Calculated properties

r2SCAN run on trigonal SrGaNpO6 (#163) finished: mean Sr Bader volume = 17.7 Å^3, mean Ga Bader volume = 7.0 Å^3, mean Np Bader volume = 13.3 Å^3, mean O Bader volume = 15.5 Å^3
r2SCAN run on tetragonal TaIr4Al5 (#123) finished: mean Ta Bader volume = 20.1 Å^3, mean Ir Bader volume = 23.2 Å^3, mean Al Bader volume = 5.5 Å^3
r2SCAN run on tetragonal La2PdGa7 (#115) finished: mean La Bader volume = 22.9 Å^3, mean Pd Bader volume = 21.6 Å^3, mean Ga Bader volume = 18.8 Å^3
r2SCAN run on orthorhombic LaRhPt4 (#65) finished: mean La Bader volume = 19.9 Å^3, mean Rh Bader volume = 16.5 Å^3, mean Pt Bader volume = 18.5 Å^3
r2SCAN run on tetragonal Sc2RuPt3Si4 (#115) finished: mean Sc Bader volume = 11.4 Å^3, mean Ru Bader volume = 18.8 Å^3, mean Pt Bader volume = 25.2 Å^3, mean Si Bader volume = 10.9 Å^3
r2SCAN run on monoclinic Sc20Si12C (#10) finished: mean Sc Bader volume = 12.3 Å^3, mean Si Bader volume = 30.1 Å^3, mean C Bader volume = 18.6 Å^3
r2SCAN run on monoclinic KLi3O2 (#14) finished: mean K Bader volume = 19.8 Å^3, mean Li Bader volume = 3.0 Å^3, mean O Bader volume = 19.9 Å^3
r2SCAN run on tetragonal FePt15Zn4 (#123) finished: mean Fe Bader volume = 9.4 Å^3, mean Pt Bader volume = 16.4 Å^3, mean Zn Bader volume = 9.7 Å^3
r2SCAN run on FeSbTe (P21/c) finished: mean Fe Bader volume = 12.8 Å^3, mean Sb Bader volume = 24.4 Å^3, mean Te Bader volume = 26.9 Å^3
r2SCAN run on Sr2Ir3CuGa4 (P-4m2) finished: mean Sr Bader volume = 17.4 Å^3, mean Ir Bader volume = 26.2 Å^3, mean Cu Bader volume = 15.9 Å^3, mean Ga Bader volume = 15.1 Å^3
r2SCAN+rVV10 run on monoclinic BaB2Se4 (#9) finished: mean Ba Bader volume = 28.5 Å^3, mean B Bader volume = 7.1 Å^3, mean Se Bader volume = 31.5 Å^3
r2SCAN+rVV10 run on triclinic K2BiHCl6 (#1) finished: mean K Bader volume = 21.4 Å^3, mean Bi Bader volume = 21.3 Å^3, mean H Bader volume = 2.6 Å^3, mean Cl Bader volume = 34.3 Å^3